r²SCAN+U run on MgNd2NiO6 (space group P21/c) (remark: 4f moments left out) finished: magnetic moment per atom = 0.00 μ_B/atom
r2SCAN run on ZnIn4P4S (space group R3m) finished: magnetic moment per atom = 0.00 μ_B/atom
HSEsol run on GaAl4Sb5 (space group Imm2) finished: magnetic moment per atom = 0.00 μ_B/atom
r²SCAN+rVV10 run on SnTe (space group Cmcm) finished: magnetic moment per atom = 0.00 μ_B/atom